Compound  Space group  Case  Theory  Electron mass in HSE06 without spin-orbit coupling, in the lightest direction [mₑ]  Electron mass in HSE06 without spin-orbit coupling, in the heaviest direction [mₑ]  Assured density-of-states mass of the electrons in HSE06 without spin-orbit coupling [mₑ]  Complexity factor of the electrons in HSE06 without spin-orbit coupling  Assured complexity factor of the electrons in HSE06 without spin-orbit coupling  Least vertical distance from the electrons' band to the next, near its edge, in HSE06 without spin-orbit coupling [eV]
LaTaO4  Cmc21  carriers: electrons  HSE06  0.83  2.60  1.58  1.4  1.1  0.00